Calculations on Mg-doped tetragonal (P42/nmc) ZrO2 with Mg on 6.25% of cation sites and compensating vacancies on 3.12% of O sites (epitaxially strained to the (001) plane of the polar phase at -2% biaxial strain, in its own lowest-energy orientation, single Zr30Mg2O62 SQS) with DFT-r2SCAN (remark: the same calculation in r2SCAN+rVV10 missed its lab check) yield a relative energy ΔE (vs. monoclinic film) of 20.7 meV per formula unit. Calculations on antipolar orthorhombic (Pbca) ZrO2 doped with 12.5 cat.% La, charge-compensated by oxygen vacancies on 3.12% of the O sites (epitaxially strained to the (111) plane of the polar phase at +2% biaxial strain, in its own lowest-energy orientation, single Zr28La4O62 SQS) with DFT (LDA) (remark: not checked against measurements) yield a relative energy ΔE (vs. monoclinic film) of -33.2 meV per formula unit. With DFT (LDA), we obtain for antipolar orthorhombic (Pbca) ZrO2 with La on 6.25% of the cation sites and compensating vacancies on 1.56% of the O sites (clamped to the polar phase's (111) plane at +3% biaxial strain, in its own lowest orientation, one quasi-random Zr30La2O63 cell) (remark: not checked against measurements) a relative energy ΔE (vs. monoclinic film) of 25.4 meV per formula unit.